First-principles data

## aqueous half-reaction [RuO4]⁻ + H2O + e⁻ ⇌ [RuO3(OH)2]²⁻
ωB97M-V/SMD//B3LYP-D4 with no outer waters and a literature proton hydration energy results
remark: this method missed its lab check; the method's mean absolute error on like measurements is 0.49 V
E⁰ vs. standard hydrogen electrode: 0.64 V

## the aqueous half-reaction [Ce(OH)3(H2O)4]⁺ + e⁻ ⇌ [Ce(OH)3(H2O)3] + H2O
ωB97M-V/SMD//B3LYP-D4 with 12 explicit outer waters results
remark: the method's mean absolute error on like measurements is 0.19 V
E⁰ vs. standard hydrogen electrode: 0.81 V

## aqueous half-reaction [FeF4(H2O)2]⁻ + e⁻ ⇌ [FeF4(H2O)2]²⁻
r²SCAN-D4/SMD//B3LYP-D4 with 12 explicit outer waters results
remark: the method's mean absolute error on like measurements is 0.30 V; a structure keeps a stray imaginary mode
E⁰ vs. standard hydrogen electrode: -0.45 V

## aqueous half-reaction [VO(OH)(H2O)4]²⁺ + e⁻ ⇌ [VO(OH)(H2O)4]⁺
PBE0-D3(BJ)/SMD//B3LYP-D4 with 12 explicit outer waters results
remark: the method's mean absolute error on like measurements is 0.19 V
E⁰ vs. standard hydrogen electrode: 1.23 V

## aqueous half-reaction [Fe(NH3)(H2O)5]³⁺ + e⁻ ⇌ [Fe(NH3)(H2O)5]²⁺
r²SCAN-D4/SMD//B3LYP-D4 with 12 explicit outer waters results
remark: the method's mean absolute error on like measurements is 0.30 V
E⁰ vs. standard hydrogen electrode: 0.39 V

## aqueous half-reaction [MnCl(H2O)5]²⁺ + e⁻ ⇌ [MnCl(H2O)5]⁺
r²SCAN-D4/SMD//B3LYP-D4 with no outer waters and a literature proton hydration energy results
remark: the same calculation in ωB97M-V/SMD missed its lab check; the method's mean absolute error on like measurements is 0.26 V
E⁰ vs. standard hydrogen electrode: 1.42 V

## aqueous half-reaction [MoCl(OH)4(H2O)]⁻ + H⁺ + e⁻ ⇌ [MoCl(OH)3(H2O)2]⁻
PBE0-D3(BJ)/SMD//B3LYP-D4 with 12 explicit outer waters results
remark: the method's mean absolute error on like measurements is 0.19 V
E⁰ vs. standard hydrogen electrode: -0.11 V

## the aqueous half-reaction [WO(OH)(H2O)4]²⁺ + H⁺ + e⁻ ⇌ [W(OH)2(H2O)4]²⁺
ωB97M-V/C-PCM//B3LYP-D4 with no outer waters results
remark: the same calculation in ωB97M-V/SMD missed its lab check
E⁰ vs. standard hydrogen electrode: -0.28 V

## the aqueous half-reaction [MoOF2(OH)3]²⁻ + H⁺ + e⁻ ⇌ [MoF2(OH)4]²⁻
r²SCAN-D4/SMD//B3LYP-D4 with 12 explicit outer waters results
remark: the method's mean absolute error on like measurements is 0.30 V
E⁰ vs. standard hydrogen electrode: -0.62 V

## aqueous half-reaction [Cu(OH)3(H2O)] + H2O + H⁺ + e⁻ ⇌ [Cu(OH)2(H2O)3]
r²SCAN-D4/SMD//B3LYP-D4 with no outer waters results
remark: the same calculation in ωB97M-V/SMD missed its lab check; the method's mean absolute error on like measurements is 0.26 V
E⁰ vs. standard hydrogen electrode: 1.23 V

## aqueous half-reaction [RuF6]²⁻ + e⁻ ⇌ [RuF6]³⁻
ωB97M-V/C-PCM//B3LYP-D4 with no outer waters and a literature proton hydration energy results
remark: the same calculation in ωB97M-V/SMD missed its lab check
E⁰ vs. standard hydrogen electrode: -0.24 V

## aqueous half-reaction [MoOF5(OH)]²⁻ + H⁺ + e⁻ ⇌ [MoOF5]²⁻ + H2O
r²SCAN-D4/SMD//B3LYP-D4 with 12 explicit outer waters results
remark: the method's mean absolute error on like measurements is 0.30 V
E⁰ vs. standard hydrogen electrode: 0.96 V

## aqueous half-reaction [CoCl(H2O)5]²⁺ + e⁻ ⇌ [CoCl(H2O)5]⁺
ωB97M-V/SMD//B3LYP-D4 with no outer waters and a literature proton hydration energy results
remark: this method missed its lab check; the method's mean absolute error on like measurements is 0.49 V
E⁰ vs. standard hydrogen electrode: 2.49 V

## aqueous half-reaction [Fe(C4H4O6)(H2O)4]⁺ + e⁻ ⇌ [Fe(C4H4O6)(H2O)3] + H2O, ligand, in any protonation state: L-tartrate
LC-ωPBE-D3(BJ)/SMD//B3LYP-D4 with no outer waters and a literature proton hydration energy results
remark: the same calculation in ωB97M-V/SMD missed its lab check; the method's mean absolute error on like measurements is 0.44 V
E⁰ vs. standard hydrogen electrode: 1.17 V

## aqueous half-reaction [Cr(OH)3(H2O)3] + H⁺ + e⁻ ⇌ [Cr(OH)2(H2O)3] + H2O
ωB97M-V/SMD//B3LYP-D4 with no outer waters results
remark: this method missed its lab check; the method's mean absolute error on like measurements is 0.49 V
E⁰ vs. standard hydrogen electrode: -0.32 V

## aqueous-phase redox equilibrium [SbCl₂(OH)₄]⁻ + 2 e⁻ + 2 H⁺ ⇌ [SbCl₂(OH)₂]⁻ + 2 H₂O
PBE0-D3(BJ)/SMD//B3LYP-D4 with 12 explicit outer waters results
remark: the method's mean absolute error on like measurements is 0.19 V
E⁰ vs. standard hydrogen electrode: 0.74 V

## aqueous half-reaction [Mn(NH3)3(H2O)3]³⁺ + e⁻ ⇌ [Mn(NH3)3(H2O)3]²⁺
ωB97M-V/SMD//B3LYP-D4 with 12 explicit outer waters results
remark: the method's mean absolute error on like measurements is 0.19 V
E⁰ vs. standard hydrogen electrode: 1.24 V

## aqueous half-reaction [Cu(C3H2O4)(H2O)3] + e⁻ ⇌ [Cu(C3H2O4)(H2O)2]⁻ + H2O, ligand, in any protonation state: malonate
ωB97M-V/SMD//B3LYP-D4 with 12 explicit outer waters results
remark: the method's mean absolute error on like measurements is 0.19 V
E⁰ vs. standard hydrogen electrode: -0.12 V

## the aqueous half-reaction [SnF(OH)3(H2O)2] + 2 H⁺ + 2 e⁻ ⇌ [SnF(OH)(H2O)2] + 2 H2O
r²SCAN-D4/SMD//B3LYP-D4 with 12 explicit outer waters results
remark: the method's mean absolute error on like measurements is 0.30 V
E⁰ vs. standard hydrogen electrode: 0.06 V

## aqueous half-reaction [Mn(OH)3(H2O)3] + e⁻ ⇌ [Mn(OH)3(H2O)]⁻ + 2 H2O
r²SCAN-D4/SMD//B3LYP-D4 with no outer waters and a literature proton hydration energy results
remark: the same calculation in ωB97M-V/SMD missed its lab check; the method's mean absolute error on like measurements is 0.26 V
E⁰ vs. standard hydrogen electrode: -0.74 V

## aqueous half-reaction [Cu(OH)2(H2O)3] + e⁻ ⇌ [Cu(OH)2]⁻ + 3 H2O
ωB97M-V/C-PCM//B3LYP-D4 with no outer waters and a literature proton hydration energy results
remark: the same calculation in ωB97M-V/SMD missed its lab check
E⁰ vs. standard hydrogen electrode: 0.45 V

## the aqueous half-reaction [Ce(OH)(H2O)7]³⁺ + H⁺ + e⁻ ⇌ [Ce(H2O)8]³⁺
ωB97M-V/C-PCM//B3LYP-D4 with no outer waters results
remark: the same calculation in ωB97M-V/SMD missed its lab check
E⁰ vs. standard hydrogen electrode: 2.28 V

## the aqueous half-reaction [RuF(OH)2(H2O)3]⁺ + H⁺ + e⁻ ⇌ [RuF(OH)(H2O)4]⁺
r²SCAN-D4/SMD//B3LYP-D4 with no outer waters results
remark: the same calculation in ωB97M-V/SMD missed its lab check; the method's mean absolute error on like measurements is 0.26 V
E⁰ vs. standard hydrogen electrode: 0.44 V

## aqueous half-reaction [Ru(CH3N5)(OH)(H2O)4]²⁺ + e⁻ ⇌ [Ru(CH2N5)(H2O)5]⁺, ligand, in any protonation state: 5-aminotetrazolate
ωB97M-V/SMD//B3LYP-D4 with 12 explicit outer waters results
remark: the method's mean absolute error on like measurements is 0.19 V
E⁰ vs. standard hydrogen electrode: 0.13 V